DFT results

Compound, System, Functional, Remark, Quadrupole coupling C_Q of ¹⁷O [MHz]
low-density amorphous InGaZnO4 (4.75 g/cm³), "O atom (bonded to 2 In and 1 Ga; 3.40 Å from the defect) at an O vacancy (charge 0; the missing O was bonded to 3 In; nearest metals In at 1.7 Å, In at 1.9 Å, In at 2.0 Å, Zn at 3.1 Å and Zn at 3.4 Å)", HSE06 on r2SCAN geometries, such values missed their lab check; a learned potential made the glass, 3.60